First-principles data

CoSi4 (No. 139) / N12 / near-Fermi-level density of states (DOS, window half-width ≈ 0.4 eV): 0.249 states/eV per atom
NbRhAu (I4mm) / HSE12s / near-Fermi-level density of states (DOS, window half-width ≈ 0.4 eV): 0.446 states/eV per atom
NbMoCr2C2 (No. 99) / OFR2 / near-Fermi-level density of states (DOS, window half-width ≈ 0.4 eV): 0.650 states/eV per atom
Y4Zn3Al (No. 47), substitutional Zr on the Y site (ZrY) (next to 2 Al and 6 Zn), 1 out of 16 / DFT (PBEsol) / near-Fermi-level density of states (DOS, window half-width ≈ 0.4 eV): 0.787 states/eV per atom
La2ScPdO6 (No. 12) / HSE03 (remark: doubtful: the average over energy may be far from the value at the Fermi level itself, and can even change the other way) / near-Fermi-level density of states (DOS, window half-width ≈ 0.4 eV): 0.244 states/eV per atom
ordered Ta0.25Nb0.75S2 (No. 166) / mBEEF / near-Fermi-level density of states (DOS, window half-width ≈ 0.4 eV): 0.501 states/eV per atom
Hf4TiCN4 (No. 87), neutral C-on-N antisite defect (CN), 30-atom host supercell / HSEsol / near-Fermi-level density of states (DOS, window half-width ≈ 0.4 eV): 0.238 states/eV per atom
Hf6MnVN2 (No. 38) / DFT (LDA) / near-Fermi-level density of states (DOS, window half-width ≈ 0.4 eV): 1.074 states/eV per atom / spin polarization P close to the Fermi level: -10.23 % / highest spin magnetic moment among all atomic sites: 2.120 μ_B
Ba4Sn2Bi5 (No. 10) / SG4 / near-Fermi-level density of states (DOS, window half-width ≈ 0.4 eV): 0.503 states/eV per atom
Zr2V3Ir (No. 194), substitutional Hf on the Zr site (Hf_Zr), Hf doping level: 25% / rev-vdW-DF2 / near-Fermi-level density of states (DOS, window half-width ≈ 0.4 eV): 1.043 states/eV per atom
Sn3PtS5Te3 (No. 8), neutral O interstitial (O_i), 24-atom host supercell / DFT (PBEsol) / near-Fermi-level density of states (DOS, window half-width ≈ 0.4 eV): 0.231 states/eV per atom
Rh3PtAl4 (No. 123), neutral Rh-on-Al antisite defect (RhAl) (next to 8 Rh), 32-atom host supercell / rev-vdW-DF2 / near-Fermi-level density of states (DOS, window half-width ≈ 0.4 eV): 0.441 states/eV per atom